First-principles data

## theta-Al2O3 [C2/m], N on O's site, charge +2, spin 1/2, on the O site with 3 Al at a mean 1.83 Å, about C1 symmetry, nucleus: Al with 4 O at 1.72 to 1.85 Å, 2.7 Å from the atom with the most spin
r²SCAN on HSE06 geometries results
remark: the isotropic part lacks core polarization
a_iso(²⁷Al): -4.60 MHz
²⁷Al anisotropic hyperfine constant b (A∥ = a + 2b): 0.96 MHz

## wurtzite aluminium nitride, interstitial N (N_i), charge -2, spin 1/2, about Cs symmetry, nucleus: Al with 4 N at 1.75 to 1.92 Å, 1.75 Å from the atom with the most spin
HSE06 results
remark: this charge is never the stable one; the isotropic part lacks core polarization
a_iso(²⁷Al): -17.1 MHz
²⁷Al anisotropic hyperfine constant b (A∥ = a + 2b): 2.52 MHz